Calculated properties

Calculations on Pt_Cu in tetragonal SrCuO2 (1/8 substitution) with GGA-PBEsol yield a density of states within about 0.4 eV of the Fermi level of 0.335 states/eV per atom.
Calculations on a (100)-oriented slab of SrSiAs2O8 (around 12 Å in thickness, indices relative to the ordered structure's axes) with GAM yield a work function of 7.15 eV.
With GGA-PBEsol, we obtain for As_S in CsLiFeS2 in Cmme (1/12 substitution) a net spin moment of the cell of 20.96 μB and a largest spin moment on one atom of 3.145 μB.
With HISS, we obtain for As_P (next to 2 Hf and 4 Zr) in ordered Hf0.25Zr0.75P in Pm-3m (1/16 substitution) a density of states within about 0.4 eV of the Fermi level of 0.344 states/eV per atom.
With OFR2, we obtain for Pd_Pt in Y4Rh3Pt in P4/mmm (1/4 substitution) a density of states within about 0.4 eV of the Fermi level of 0.496 states/eV per atom.
With GGA-PBEsol, we obtain for the (110) surface of Sc4TiN5 in I4/mmm (4.4 Å film) a density of states within about 0.2 eV of the Fermi level of 0.193 states/eV per atom.
With DFT-LDA, we obtain for Br substituting for S (site 1 of 2) in Ag2Ga2S3Te in C2 (1 in 12) (remark: doubtful: it includes the strain energy of another functional's geometry) a substitution energy of 0.97 eV.
With SevenNet-l3i5 (machine-learned potential), we obtain for Rb2SbF5 in Cmcm a formation energy of -2.70 eV per atom.
With GGA-PBEsol, we obtain for neutral V_O (site 8 of 9) in La5LuO9 in P3m1 (calculated in a cell of 45 atoms) a mean outward shift of the defect site's first shell of neighbours of 0.063 Å and a largest shift of a host atom of 0.142 Å.
Calculations on a neutral Ni vacancy (next to 4 Co, 4 Mn and 4 Ni) in Mn2Co3Ni3 in P4mm (32-atom cell, from the pure elements) with GGA-PBEsol (remark: doubtful) yield a formation energy of 1.96 eV.
Calculations on In_Si in SiS2 in P21/c (1/12 substitution) with HSE06+D3(BJ) (remark: doubtful: it includes the strain energy of another functional's geometry) yield a substitution energy of 2.47 eV.
Calculations on Ge_C (site 5 of 8) in TaSiC2 in Cm (1/24 substitution) with r²SCAN yield a substitution energy of 3.34 eV.
Calculations on Na2TlPS4 in I-42m with HSE yield a calculated smallest direct gap of 3.884 eV.
Calculations on the (11-20) face of Rb2K2BeAs2 in R-3m (11.4 Å thick film) with r²SCAN yield an ionization energy of 2.60 eV.
Calculations on TiRu3RhAl3 in P4mm with SevenNet-0 (machine-learned potential) yield a lowest optical phonon at the zone centre (negative if imaginary) of 70.15 cm⁻¹.
With r²SCAN, we obtain for the (100) surface of Rh2Ge in Pnma (10.8 Å film) a work function of 4.56 eV.
Calculations on the (100) surface of Ga2AlN2As in Imm2 (3.4 Å film) with r²SCAN yield an electron affinity of 3.63 eV.
Calculations on neutral Ca_In (5-fold site) in ordered CaZn2In1.5Ga0.5 in P-4m2 (vs. pure elements, 30 atoms/cell) with r²SCAN+D3(BJ)-ATM (remark: doubtful: it includes the strain energy of another functional's geometry) yield a formation energy of 0.58 eV.
Calculations on the (100) face of CoCuAl in P21/m (3.8 Å thick film) with HSE (remark: doubtful: it includes the strain energy of another functional's geometry) yield a surface energy of 1.74 J/m².
Calculations on La2Ni4AuSb3 in P-4m2 with WC yield a density of states within about 0.4 eV of the Fermi level of 0.597 states/eV per atom.
With r²SCAN, we obtain for neutral V_Pd (site 3 of 3) in LaPd6Cu6 in C2/m (vs. pure elements, 26 atoms/cell) a formation energy of 1.69 eV.
With r²SCAN+D3(BJ), we obtain for Sb_Sn (next to 5 Se and 1 Te) in ordered SnSe1.5Te0.5 in Pm (1/8 substitution) a substitution energy of 0.74 eV.
Calculations on the (10-11) surface of MgIn6Sn2 in P-3m1 (8.2 Å film) with HSE (remark: doubtful) yield a density of states within about 0.2 eV of the Fermi level of 0.357 states/eV per atom.
Calculations on the (001) face of Ta2NbMo8 in C2/m (20.5 Å thick film) with MVS yield a density of states within about 0.2 eV of the Fermi level of 0.576 states/eV per atom.